Relaxed structures from a DFT study of these cases:
- a 2-atom Mg cluster on bare TiC(100)
- a single Mg adatom on bare TiC(100)
- a 3-atom Mg cluster on bare TiC(100)
- a 4-atom Mg cluster on bare TiC(100)
- a 5-atom Mg cluster on bare TiC(100)
- a 6-atom Mg cluster on bare TiC(100)

They can include metastable forms and reference structures, such as a clean host or a free molecule. Learned potentials proposed many of the starting structures, and made any amorphous part.

A slab (C52Mg6Ti52, net moment 0.7 μB), relaxed in RPBE with the first 52 atoms held:
110
Lattice="11.0156 0 0 0 11.0156 0 0 0 25" pbc="T T F"
C 0 0 2
Ti 2.118 0.424 2
C 4.237 0.847 2
Ti 6.355 1.271 2
C 8.474 1.695 2
Ti 10.592 2.118 2
C 1.695 2.542 2
Ti 3.813 2.966 2
C 5.932 3.389 2
Ti 8.05 3.813 2
C 10.168 4.237 2
Ti 1.271 4.66 2
C 3.389 5.084 2
Ti 5.508 5.508 2
C 7.626 5.932 2
Ti 9.745 6.355 2
C 0.847 6.779 2
Ti 2.966 7.202 2
C 5.084 7.626 2
Ti 7.202 8.05 2
C 9.321 8.474 2
Ti 0.424 8.897 2
C 2.542 9.321 2
Ti 4.66 9.745 2
C 6.779 10.168 2
Ti 8.897 10.592 2
Ti 0 0 4.16
C 2.118 0.424 4.16
Ti 4.237 0.847 4.16
C 6.355 1.271 4.16
Ti 8.474 1.695 4.16
C 10.592 2.118 4.16
Ti 1.695 2.542 4.16
C 3.813 2.966 4.16
Ti 5.932 3.389 4.16
C 8.05 3.813 4.16
Ti 10.168 4.237 4.16
C 1.271 4.66 4.16
Ti 3.389 5.084 4.16
C 5.508 5.508 4.16
Ti 7.626 5.932 4.16
C 9.745 6.355 4.16
Ti 0.847 6.779 4.16
C 2.966 7.202 4.16
Ti 5.084 7.626 4.16
C 7.202 8.05 4.16
Ti 9.321 8.474 4.16
C 0.424 8.897 4.16
Ti 2.542 9.321 4.16
C 4.66 9.745 4.16
Ti 6.779 10.168 4.16
C 8.897 10.592 4.16
Ti 2.119 0.425 6.318
C 4.235 0.846 6.346
Ti 6.351 1.27 6.31
C 8.475 1.695 6.347
Ti 10.596 2.118 6.314
C 1.695 2.542 6.348
Ti 3.81 2.963 6.316
C 5.928 3.391 6.348
Ti 8.049 3.814 6.31
Ti 1.273 4.657 6.315
Ti 5.503 5.504 6.311
Ti 9.749 6.353 6.322
Ti 2.966 7.199 6.318
Ti 7.198 8.051 6.331
Ti 0.427 8.9 6.323
Ti 4.66 9.75 6.313
Ti 8.901 10.597 6.322
C 10.17 4.238 6.351
C 3.393 5.083 6.353
C 7.625 5.932 6.365
C 0.85 6.778 6.363
C 5.087 7.623 6.367
C 9.322 8.475 6.383
C 2.54 9.321 6.353
C 6.777 10.172 6.359
C 0 11.012 6.365
Ti 4.232 0.853 8.448
Ti 8.469 1.722 8.424
Ti 1.701 2.543 8.449
Ti 5.923 3.365 8.43
Ti 10.181 4.214 8.436
Ti 3.378 5.069 8.446
Ti 7.631 5.905 8.446
Ti 2.566 9.328 8.434
Ti 6.756 10.2 8.449
Ti 0.022 0.034 8.473
Ti 0.873 6.759 8.457
Ti 5.057 7.643 8.455
Ti 9.315 8.476 8.461
C 2.127 0.432 8.577
C 6.346 1.282 8.57
C 10.598 2.129 8.573
C 3.808 2.955 8.57
C 8.049 3.802 8.572
C 1.28 4.651 8.575
C 5.487 5.474 8.642
C 9.752 6.328 8.621
C 2.971 7.2 8.573
C 7.188 8.069 8.618
C 0.449 8.889 8.638
C 4.652 9.751 8.576
C 8.889 10.624 8.612
Mg 5.904 5.609 10.797
Mg 9.586 6.462 10.814
Mg 0.472 9.062 10.838
Mg 8.959 10.687 10.813
Mg 7.155 8.263 10.866
Mg 9.434 8.66 12.835

A slab (C52Mg6Ti52, net moment 0.4 μB), relaxed in PBEsol with the first 52 atoms held:
110
Lattice="11.0156 0 0 0 11.0156 0 0 0 25" pbc="T T F"
C 0 0 2
Ti 2.118 0.424 2
C 4.237 0.847 2
Ti 6.355 1.271 2
C 8.474 1.695 2
Ti 10.592 2.118 2
C 1.695 2.542 2
Ti 3.813 2.966 2
C 5.932 3.389 2
Ti 8.05 3.813 2
C 10.168 4.237 2
Ti 1.271 4.66 2
C 3.389 5.084 2
Ti 5.508 5.508 2
C 7.626 5.932 2
Ti 9.745 6.355 2
C 0.847 6.779 2
Ti 2.966 7.202 2
C 5.084 7.626 2
Ti 7.202 8.05 2
C 9.321 8.474 2
Ti 0.424 8.897 2
C 2.542 9.321 2
Ti 4.66 9.745 2
C 6.779 10.168 2
Ti 8.897 10.592 2
Ti 0 0 4.16
C 2.118 0.424 4.16
Ti 4.237 0.847 4.16
C 6.355 1.271 4.16
Ti 8.474 1.695 4.16
C 10.592 2.118 4.16
Ti 1.695 2.542 4.16
C 3.813 2.966 4.16
Ti 5.932 3.389 4.16
C 8.05 3.813 4.16
Ti 10.168 4.237 4.16
C 1.271 4.66 4.16
Ti 3.389 5.084 4.16
C 5.508 5.508 4.16
Ti 7.626 5.932 4.16
C 9.745 6.355 4.16
Ti 0.847 6.779 4.16
C 2.966 7.202 4.16
Ti 5.084 7.626 4.16
C 7.202 8.05 4.16
Ti 9.321 8.474 4.16
C 0.424 8.897 4.16
Ti 2.542 9.321 4.16
C 4.66 9.745 4.16
Ti 6.779 10.168 4.16
C 8.897 10.592 4.16
Ti 2.12 0.426 6.272
C 4.235 0.846 6.295
Ti 6.351 1.271 6.265
C 8.474 1.696 6.294
Ti 10.596 2.119 6.268
C 1.695 2.541 6.296
Ti 3.81 2.962 6.27
C 5.929 3.39 6.294
Ti 8.049 3.813 6.265
C 10.17 4.237 6.297
Ti 1.273 4.656 6.269
C 3.392 5.082 6.3
Ti 5.502 5.504 6.267
C 7.624 5.931 6.306
Ti 9.75 6.351 6.274
C 0.852 6.777 6.308
Ti 2.965 7.199 6.271
C 5.085 7.624 6.31
Ti 7.196 8.051 6.282
C 9.322 8.475 6.323
Ti 0.429 8.901 6.277
C 2.541 9.321 6.299
Ti 4.66 9.751 6.267
C 6.776 10.174 6.303
Ti 8.9 10.6 6.275
C 0.001 11.013 6.308
Ti 8.469 1.722 8.331
Ti 5.923 3.365 8.336
Ti 10.18 4.213 8.34
Ti 7.634 5.908 8.344
Ti 2.567 9.328 8.34
Ti 6.757 10.2 8.349
Ti 0.022 0.033 8.37
Ti 4.232 0.853 8.354
Ti 1.7 2.543 8.354
Ti 3.378 5.069 8.35
Ti 0.872 6.758 8.358
Ti 5.056 7.644 8.357
Ti 9.314 8.476 8.355
C 2.126 0.431 8.471
C 6.347 1.282 8.464
C 10.597 2.128 8.467
C 3.808 2.956 8.465
C 8.049 3.803 8.467
C 1.279 4.651 8.468
C 5.486 5.473 8.515
C 9.752 6.328 8.496
C 2.971 7.2 8.468
C 7.189 8.069 8.494
C 0.448 8.887 8.514
C 4.653 9.751 8.469
C 8.889 10.623 8.49
Mg 5.919 5.626 10.629
Mg 9.583 6.458 10.648
Mg 7.165 8.265 10.693
Mg 0.471 9.052 10.675
Mg 8.961 10.684 10.651
Mg 9.425 8.646 12.604
